Computed values

protonolysis reaction Ti(NH2)2I2(g) + NH3(g) → Ti(NH2)3I(g) + HI(g) / ωB97X-D3(BJ) / Ti-N distance (new bond in the first product): 1.87 Å / Ti-N Mayer bond order (new bond in the first product): 1.19 / Hirshfeld charge on the Ti in the first product: 0.49 e / H-I distance (new bond in the second product): 1.61 Å / H-I Mayer bond order (new bond in the second product): 0.99